Simulation summary

According to r2SCAN+D3(BJ), TaLaBa2O6 in #148 has a lowest zone-center optical phonon frequency (negative if imaginary) of 32.15 cm-1, a direction-averaged optical dielectric constant of 4.319, a mean long-wavelength refractive index of 2.078 and an optical anisotropy Δn (n_e − n_o) of -0.027. At the PBEsol level, Mg3HgSeTe3 in #156 shows a cell volume per atom of 31.8 Å3/atom.